Computed values

gas-phase reaction Mo(CO)5(NCMe) → Mo(CO)5 + MeCN, NCMe: acetonitrile by ωB97M(2)//PBE0-D3(BJ) (remark: this method missed its lab check) -> ΔH_diss(298 K) of the bond 130.0 kJ/mol
clean W(110) surface, surface W atom (bonded to 10 W, and to Cl and Al of the adsorbate; 0.1 Å above the adsorbate-free surface's top heavy atom; one of 2 alike) beside reacted AlCl3 (split into AlCl (on W) and 2 × Cl (on W)), coverage 0.88 × 10¹⁴ cm⁻² by RPBE ΔSCF on r²SCAN+rVV10 geometries (remark: its lab check passed, but had no case like this; other products may be lower) -> W 4f7/2 binding energy (referenced to the Fermi level, calibrated to one measured line) 31.15 eV, W 4f7/2 CLS relative to the substrate component -0.24 eV
gas-phase reaction ScCp2(OMe) → ScCp2 + OMe by ωB97M-V//PBE0-D3(BJ) (remark: not checked against measurements; unsure, as CCSD(T) disagrees) -> ΔH_diss(298 K) of the bond 428.1 kJ/mol, G(products) − G(reactants) at 298 K and 1 bar 375 kJ/mol, G(products) − G(reactants) at 500 K and 1 bar 339 kJ/mol, G(products) − G(reactants) at 700 K and 1 bar 303 kJ/mol
hydroxylated (0001) surface of α-Al2O3 with a bridging OH density of 15.3 nm⁻², reaction O-H* + Ru(EtCp)(dmpd) → O-Ru(EtCp)* + Hdmpd (first ligand exchange; dmpd = 2,4-dimethylpentadienyl), 1.37 nm² supercell by ωB97M-V//r²SCAN+rVV10 (remark: r2SCAN+rVV10 missed its lab check on barriers; a higher saddle may lie on the way; a lower path may exist; the saddle covers only part of the step) -> ΔE‡ (from the adsorbed state) 3.15 eV, energy of the transition state above the separated reactants 2.01 eV, reverse activation barrier measured from the adsorbed final state 0.84 eV